DFT results

r2SCAN predicts that R-phase BiFeO3 has a calculated largest gap near E_F of 1.847 eV and a calculated E_gap (HOMO-LUMO) of 1.847 eV.
PBEsol gives the rock-salt VC(001) surface (No. 225) (film thickness 12.5 Å) a DOS within ~0.2 eV of E_F of 0.550 states/eV per atom.
PBE+D3 gives Mg2ZnAl2Si3N8 (No. 6) (remark: doubtful: it includes the strain energy of another functional's geometry) a heat of formation of -1.0 eV/atom.
LDA gives a (100) film of CoFe (about 8 Å thick) a magnetic moment per atom of 2.2 μ_B/atom.
RPBE+D3 predicts that the cadmium magnesium zinc oxide CdMgZn2O4 (No. 38) (remark: doubtful: it includes the strain energy of another functional's geometry) has a heat of formation of -1.5 eV/atom.
PBEsol gives the (100) surface of Sn (Imma) (8.6 Å film) a workfunction of 4.1 eV. As measured, Sn (I41/amd) has a work function of 4.4 eV ((100) face).
rev-vdW-DF2 predicts that a 2D slab of graphite (C) (No. 194) (1 layer thick) (remark: without LO-TO splitting) has a maximum zone-center phonon frequency (no LO-TO splitting) of 1562 cm-1.
PBEsol predicts that the potassium manganese iron arsenide KMnFeAs2 (No. 67) has a magnetic moment per atom of 0.5 μ_B/atom.